formula & system & theory & remark & result \\
\hline
the gas-phase reaction P(tBu)3 → PH(tBu)2 + Me2C=CH2 & - & PBE0-D3(BJ) & not checked against measurements & reaction enthalpy ΔHr at T = 298 K 42.2 kJ/mol; reaction entropy at 298 K and 1 bar 214 J/(mol K) \\
gas-phase reaction Rh(Me-amd)(cod) + H2 → RhH(cod) + HMe-amd & Me-amd: N,N'-dimethylacetamidinato, cod: 1,5-cyclooctadiene & r2SCAN-D4//PBE0-D3(BJ) & not checked against measurements & reaction enthalpy ΔHr at T = 298 K 142.7 kJ/mol \\
the gas-phase reaction TiCl3(O2CH) → TiHCl3 + CO2 & - & ωB97M-V//PBE0-D3(BJ) & not checked against measurements & reaction enthalpy ΔHr at T = 298 K 121.0 kJ/mol; ΔG (298 K, 1 bar) 77 kJ/mol; ΔG (500 K, 1 bar) 47 kJ/mol; ΔG (700 K, 1 bar) 16 kJ/mol \\
gas-phase reaction MoCl4 → MoCl3 + Cl & - & PBE0-D3(BJ) & - & reaction enthalpy ΔrH at T = 298 K 333.4 kJ/mol; reaction entropy at 298 K and 1 bar 137 J/(mol K) \\
gas-phase reaction Ni(tmeda)Cl2 → NiCl2 + tmeda & tmeda: tetramethylethylenediamine & r2SCAN+rVV10//PBE0-D3(BJ) & not checked against measurements & reaction enthalpy ΔrH at T = 298 K 228.8 kJ/mol \\
gas-phase reaction Zn(NMe2)2 → ZnH(NMe2) + MeN=CH2 & - & r2SCAN-D4//PBE0-D3(BJ) & not checked against measurements & reaction enthalpy ΔHr at T = 298 K 96.1 kJ/mol \\
abstraction NbF5(g) + H(g) → NbF4(g) + HF(g) & - & CCSD(T)//ωB97X-D3(BJ) & the same calculation in ωB97M-V missed its lab check on transition metals' reaction enthalpies & enthalpy change of the reaction at 298 K -51.4 kJ/mol \\
gas-phase formation of RhCl(CO)2 and CH3CHCH2 from Rh(CH2CHCH2)(CO)2 and HCl by protonolysis & - & PW6B95-D3(BJ)//ωB97X-D3(BJ) & the same calculation in ωB97M-V missed its lab check on transition metals' reaction enthalpies & enthalpy change of the reaction at 298 K 26.3 kJ/mol \\
gas-phase ligand exchange TiCpCl3 + Al(CH3)3 → Ti(CH3)CpCl2 + Al(CH3)2Cl & - & r2SCAN-D4//ωB97X-D3(BJ) & not checked against measurements & enthalpy change of the reaction at 298 K -4.5 kJ/mol \\
the gas-phase ligand exchange WCl5 + SiH2I2 → WCl4I + SiH2ClI & - & r2SCAN-D4//ωB97X-D3(BJ) & not checked against measurements; strong spin-orbit coupling is left out & enthalpy change of the reaction at 298 K -15.6 kJ/mol \\
gas-phase reaction Al(N(CH3)2)2(MeCp) → Al(MeCp) + CH3N(CH3)N(CH3)CH3 & - & ωB97M(2)//PBE0-D3(BJ) & not checked against measurements & reaction enthalpy ΔrH at T = 298 K 254.0 kJ/mol \\
gas-phase reaction HCl + cyclo[NHSiH2NHSiH2] → NH2SiH2NHSiH2Cl & second reactant: a molecular model of a silazane ring of two Si; surface modeled: silicon nitride & r2SCAN-D4//ωB97X-D3(BJ) & not checked against measurements; a structure keeps a stray imaginary mode & enthalpy change of the reaction at 298 K -137.2 kJ/mol \\
gas-phase reaction Al(C2H5)2(MeCp) → Al(C2H5)(MeCp) + C2H5 & - & RPBE//PBE0-D3(BJ) & not checked against measurements & reaction enthalpy ΔrH at T = 298 K 236.0 kJ/mol \\
gas-phase reaction B(OiPr)3 + H2O → B(OH)(OiPr)2 + iPrOH & - & ωB97M(2)//PBE0-D3(BJ) & not checked against measurements & reaction enthalpy ΔHr at T = 298 K 8.6 kJ/mol \\
homogeneous gas reaction NbI5 + SiCl2 → Nb(SiCl2I)I4 (bond insertion) & - & PBE0-D3(BJ)//ωB97X-D3(BJ) & the same calculation in ωB97M-V missed its lab check on transition metals' reaction enthalpies; the bond is only partly broken in the product & enthalpy change of the reaction at 298 K -158.4 kJ/mol \\
gas-phase oxidative addition Rh(acac) + N2H4 → Rh(acac)(NH2)2 & acac: acetylacetonate & PW6B95-D3(BJ)//ωB97X-D3(BJ) & the same calculation in ωB97M-V missed its lab check on transition metals' reaction enthalpies; a ground state's spin is unsure & enthalpy change of the reaction at 298 K -250.2 kJ/mol \\
gas-phase reaction CH3F → CHF + H2 & - & PBE0-D3(BJ) & not checked against measurements & reaction enthalpy ΔrH at T = 298 K 402.1 kJ/mol; reaction entropy at 298 K and 1 bar 131 J/(mol K) \\
gas-phase reaction SiBr3N(CH3)2 → SiBr3NCH3 + CH3 & - & RPBE//PBE0-D3(BJ) & - & reaction enthalpy ΔrH at T = 298 K 302.4 kJ/mol \\
gas-phase reaction Zn(NMe2)2 + NH3 → Zn(NH2)(NMe2) + HNMe2 & - & PBE0-D3(BJ) & not checked against measurements & reaction enthalpy ΔHr at T = 298 K -7.4 kJ/mol; reaction entropy at 298 K and 1 bar 31 J/(mol K) \\
gas-phase reaction WCl5 → WCl4 + Cl & - & ωB97M(2)//PBE0-D3(BJ) & spin-orbit coupling is treated only roughly & reaction enthalpy ΔrH at T = 298 K 270.4 kJ/mol \\
the gas-phase protolysis Ir(EtCp)(cod) + HCl → Ir(cod)Cl + EtCpH & EtCpH: 1-ethylcyclopentadiene, cod: 1,5-cyclooctadiene & r2SCAN-D4//ωB97X-D3(BJ) & the same calculation in ωB97M-V missed its lab check on transition metals' reaction enthalpies & enthalpy change of the reaction at 298 K 91.6 kJ/mol \\
exchange reaction TiBr4(g) + SiH2Cl2(g) → TiBr3Cl(g) + SiH2BrCl(g) & - & CCSD(T)//ωB97X-D3(BJ) & not checked against measurements & enthalpy change of the reaction at 298 K 8.3 kJ/mol \\
gas-phase reaction CH2CCHC(CH2)OH → CH2CCHCCH + H2O & - & r2SCAN-D4//PBE0-D3(BJ) & not checked against measurements & reaction enthalpy ΔrH at T = 298 K 149.3 kJ/mol \\
vapor-phase exchange reaction of TiCl4 with SiH3N(CH3)2 yielding Ti(N(CH3)2)Cl3 and SiH3Cl & - & r2SCAN-D4//ωB97X-D3(BJ) & not checked against measurements & enthalpy change of the reaction at 298 K -11.3 kJ/mol \\